Simulation summary

[r2SCAN on r2SCAN+rVV10 geometries] AlN(10-10), with one NH2 on each top Al and one H on each top N, Hf atom (in H4HfN2; bonded to 2 N, and to 3 N of the surface) of the adsorbed product of the step N-H* + N-Hf(NH2)3* → (N)2Hf(NH2)2* + NH3 (earlier: HfCl4 binds at N-H and loses Cl as HCl, then NH3 replaces the grafted group's Cl with NH2, releasing HCl (three times)), coverage 1.08 per nm² (remark: the product may have lower forms): atoms-in-molecules (AIM) charge on Hf in the ground state = 2.44 e, final-state Bader charge of Hf, including the core-hole charge = 2.51 e, adsorbate Bader electron gain in the core-hole state (overstates charge transfer) = 0.57
[ωB97M-V//ωB97X-D3(BJ)] gas-phase dissociative electron attachment e⁻ + BMe2(NH2) → BMe(NH2)⁻ + CH3 (remark: not checked against measurements): thermodynamic energy threshold E_thr at 0 K = 4.50 eV
[optB88-vdW//rev-vdW-DF2] atomic H adsorbed on Ru(0001) precovered with 1.3 chd per nm², 1.59 nm² cell, chd: 1,3-cyclohexadiene (remark: the same calculation in rev-vdW-DF2 missed its lab check on clean surfaces; the search may have missed a lower arrangement of the layer; the clean surface's cell may differ in width): adsorption energy difference from the bare surface (positive if weaker) = 0.03 eV
[ωB97M(2)//PBE0-D3(BJ)] gas-phase reaction AlH2I → AlH2 + I (remark: not checked against measurements): molar reaction enthalpy at 298 K = 354.8 kJ/mol
[r2SCAN-D4/SMD//B3LYP-D4 with 12 explicit outer waters] uptake of one C₂H₅NO₂ molecule by [Zr(OH)₄(H₂O)₂](aq) to produce [Zr(C₂H₄NO₂)(OH)₃(H₂O)](aq) with loss of 2 H₂O, ligand, in any protonation state: acetohydroxamate (remark: not checked against measurements, and ωB97M-V/SMD's mean absolute error on binding constants is 1.8 log units): logarithmic equilibrium constant log K at 25 °C = 7.8
[DD-PBE0] H at an interstitial site in a-InGaZnO₄, mean over sites (remark: a learned potential made the glass; not checked against measurements; in r2SCAN it would probably ionise first at some sites): Ea,min of a single metal-to-metal H hop, q = -1 = 0.81 eV
[r2SCAN+rVV10] monoclinic HfO₂ (P21/c), 50% Zr on cation sites, with adjacent dopant planes stacked along the polar phase's c axis, stress-free, Hf16Zr16O64 cell: crystallographic density = 8.000 g/cc, effective polar phonon frequency = 348 cm-1
[ωB97M-V/SMD//B3LYP-D4] fourth transition state in the aqueous cleavage of the Si-N bond of Si(NH2)3-NHSi(NH2)3 (a cluster model of silicon nitride) by water (helped by H3PO4), 3 further explicit waters, etchant at 1 mol/L, associative path; at this point: Si-N breaks: bond order (Wiberg) of the Si–N linkage to the departing fragment = 0.05, charge of the central Si in Knizia's intrinsic atomic orbital scheme = 1.82 e, IAO charge q(N) of the leaving atom = -1.03 e